Within HSE06, an O vacancy with added F near the interface of amorphous SiO2 on amorphous InGaZnO4 (1.6 Å into the amorphous SiO2 from interface 1) (remark: one site in one model; a nearby site is lower; a lower state of another sort isn't counted; includes a wider rearrangement of the stack; not checked against measurements) is found to have an E_b(F) at constant q = +1 (vs. free F atom, E_b > 0 means bound) of 8.02 eV.